DFT results

[r2SCAN+rVV10] Ba2Ag2SbP [P-6m2], at 600 K (remark: These force constants put the top of the spectrum at 240 cm⁻¹, where frozen waves give 228, so the fit is doubtful): κL,a = 0.95 W m-1 K-1, κ_lat (b axis) = 0.95 W m-1 K-1, c-axis phonon thermal conductivity kph = 0.79 W m-1 K-1